Simulation summary

Crystal & Space group & Method & Remark & Effective mass of electrons [m0] \\
\hline
Li2MgCdSb2 & P-4m2 & r2SCAN meta-GGA & doubtful & 0.19 \\